DFT results

[PBE0-D3(BJ)] gas-phase reaction Si(CH2Ph)F3 → SiF3 + CH2Ph: reactant Si-C distance to the leaving group = 1.840 Å, total Mayer-Wiberg bond order to the leaving ligand = 0.83, relaxed force constant (1/compliance constant) of the scissile bond = 313 N/m, atoms-in-molecules (AIM) charge on the leaving ligand in the reactant = -0.66 e, D_e to unrelaxed fragments = 416 kJ mol⁻¹
[PBE0-D3(BJ)] gas-phase reaction Si(nBu)(OMe)3 → Si(OMe)3 + nBu: reactant Si-C distance to the leaving group = 1.853 Å, total Mayer-Wiberg bond order to the leaving ligand = 0.81, relaxed force constant (1/compliance constant) of the scissile bond = 303 N/m, atoms-in-molecules (AIM) charge on the leaving ligand in the reactant = -0.69 e, D_e to unrelaxed fragments = 429 kJ mol⁻¹